Simulation summary

formula	symmetry	theory	refractive index at long wavelengths	electronic permittivity	refractive index at 589 nm	birefringence at long wavelengths	birefringence at 589 nm	onset of direct absorption at 1 per μm [eV]
RbAgYCl₆	No. 5	r2SCAN+rVV10 shifted to the HSE06 gap	1.79	3.21	1.87	0.217	0.481	1.73